According to r2SCAN meta-GGA, Fr2Sb2As in Fmmm has a cell volume per atom of 49.2 Å³ per atom.
According to HSE06 hybrid DFT, the (010) surface of Ba₂ThCu₂Se₅ (barium thorium copper selenide) in C2/m, no. 12 (6.3 Å film) has a computed Eg of 1.09 eV.
At the DFT (PBEsol) level, ZrTi₂VN₄ (zirconium titanium vanadium nitride) in R3̄m, no. 166 shows a bulk modulus B of 297 GPa.
According to HISS, a Bi substitutional on In in B2 InRh (1 in 16) has an electronic density of states near the Fermi level (within about 0.4 eV) of 0.473 states/eV per atom.
At the DFT (PBEsol) level, CoCu3Al5 in I-4m2 shows a cell volume per atom of 15.0 Å³ per atom.
At the DFT (PBEsol) level, the Ta-V-Ni compound TaV₄Ni in Cmmm, no. 65 shows a cell volume per atom of 13.3 Å³ per atom.
According to HSEsol+SOC, the (100) surface of Sr2BeP2 in Cmc21 (5.9 Å film) has a computed Eg of 1.52 eV.
According to vdW-DF-cx, the (0001) surface of Pd3Ag in P63/mmc (4.6 Å film) (remark: doubtful: it includes the strain energy of another functional's geometry) has a surface energy σ of 1.68 J m⁻².
According to HSE06 hybrid DFT, Ti₂Ru₄SnGe (titanium ruthenium tin germanide) in P4/mmm, no. 123 has a computed Eg of 0.75 eV.
At the r2SCAN meta-GGA level, Mg2AgInS4 in Cm shows a me* of 0.23 m_e.
According to r2SCAN meta-GGA, the (110) surface of Y-Nb-Ru compound Y₃NbRu₄ in P4/mmm, no. 123 (6.9 Å film) has a computed Eg of 0.00 eV.
At the r2SCAN+rVV10 level, the (010) surface of WVO4 in Pmn21 (9.4 Å film) shows a vacuum work function of 5.67 eV.
According to DFT-LDA, the (100) surface of IrNiSi (iridium nickel silicide) in P4/nmm, no. 129 (12.2 Å film) has a vacuum work function of 5.41 eV.
According to vdW-DF2, LaCu4AsP2 in P4/nmm has an electronic density of states near the Fermi level (within about 0.4 eV) of 0.186 states/eV per atom.
According to HSEsol, the Co-Cu-Al compound Co₂Cu₂Al in R3̄m, no. 166 has an electronic density of states near the Fermi level (within about 0.2 eV) of 0.378 states/eV per atom.
According to TASK, a neutral Te vacancy (site 1 of 4) in SnGe6Se3Te4 in Cm (42-atom cell) has a computed maximum gap around the Fermi energy of 0.268 eV and a computed electronic gap between occupied and empty levels of 0.268 eV.
At the TM level, the (010) surface of Ba-Cu-Al compound BaCu₂Al in Pmmn, no. 59 (6.9 Å film) (remark: doubtful: it includes the strain energy of another functional's geometry) shows a surface energy σ of 1.13 J m⁻².
According to HSE06 hybrid DFT, a Sn substitutional on Nb in layered NbLiO₂ (1 in 8) has a computed maximum gap around the Fermi energy of 1.390 eV, a total magnetization of the cell of 1 μ_B and a largest local spin magnetic moment μ_spin of 0.133 μ_B.
According to PET-OMat-S (machine-learned potential), CsCuBi2S4 in Cmcm has a Hill shear modulus of 17.97 GPa, a Young's modulus (Voigt–Reuss–Hill average) of 47.08 GPa and a Poisson's ratio from the Hill-averaged bulk and shear moduli of 0.310.
According to r2SCAN meta-GGA, a Mo substitutional on vanadium in TaVO₅ (tantalum vanadium oxide) in Pnma, no. 62 (1 in 4) (remark: doubtful: the moment doesn't fit the electron count, so bands are partly filled on this k-mesh) has a computed maximum gap around the Fermi energy of 2.301 eV and a computed electronic gap between occupied and empty levels of 0.000 eV.
According to DFT (PBEsol), the Y-Sc-Pd-Cu compound YScPd₄Cu₂ in Cmmm, no. 65 has an electronic density of states near the Fermi level (within about 0.4 eV) of 0.322 states/eV per atom and an alloy formation enthalpy from the I4/mmm parent compounds ScPd₂Cu and YPd₂Cu of 8.627 meV atom⁻¹.
At the GAM level, the (110) surface of Sc₃GaO (scandium gallium oxide) in Cmcm, no. 63 (12.7 Å film) shows an electronic density of states near the Fermi level (within about 0.2 eV) of 0.871 states/eV per atom.
At the HSE06 hybrid DFT level, the neutral Pt self-interstitial in IrPtGe (iridium platinum germanide) in F4̄3m, no. 216 (24-atom cell, from the pure elements) (remark: doubtful: it includes the strain energy of another functional's geometry) shows a defect formation energy of 1.89 eV.
According to HSE06 hybrid DFT, the Tl₂SeCl₂Br₄ (101) surface in I4/m, no. 87 (17.4 Å film) has an electron affinity χ of 4.47 eV.